PBEsol on HSE06 geometries run on tetragonal rutile SnO₂, aluminum replacing tin complexed with fluorine replacing oxygen (Al_Sn–F_O), charge +1, spin 1/2, about Cs symmetry, nucleus: F with 2 Sn at 2.18 to 2.19 Å and 1 Al at 2.21 Å, part of the defect, 2.98 Å from the atom with the most spin finished: spin density integrated over the atom's Voronoi cell = 0.000 electrons
r2SCAN on HSE06 geometries run on zircon-type HfSiO₄, tin replacing hafnium (Sn_Hf), charge +1, spin 1/2, about C1 symmetry, nucleus: O with 1 Si at 1.61 Å, 1 Sn at 2.22 Å and 1 Hf at 2.26 Å, 2.52 Å from the atom with the most spin finished: e²qQ/h for ¹⁷O = 4.43 MHz, spin density integrated over the atom's Voronoi cell = 0.051 electrons